Calculations on BaTaRhO6 (P312) with r2SCAN yield a volume per atom of 15 Å³ per atom.

With PBEsol, we obtain for orthorhombic WVTaSi6 (Fmm2) a volume per atom of 13 Å³ per atom.